First-principles data

Formula & Symmetry & Theory & Nearest-neighbour Ga–O distance [Å] & Nearest-neighbour Ir–O distance [Å] & Nearest-neighbour Ba–O distance [Å] \\
\hline
orthorhombic Ba$_5$GaIr$_2$O$_{11}$ & Pnma & r²SCAN & 1.80 & 1.92 & 2.50 \\